Calculated properties

LaHBr2 (P63/mmc, hexagonal), ultrathin sheet, thickness of 3 layers | HSEsol | calculated E_g: 4.93 eV
YRhBi2 (P4/nmm) | HSE06 (remark: doubtful: it includes the strain energy of another functional's geometry) | ΔH_f: -0.72 eV atom⁻¹
Hf2PtSi3 (Fmmm, orthorhombic) | optPBE-vdW | D(E) averaged from about 0.4 eV below to about 0.4 eV above E_F: 0.339 states/eV per atom
Au6AgIn2, (100) film, about 9 Å thick, with Cu for the outermost In | HSE06 | calculated E_g: 0.00 eV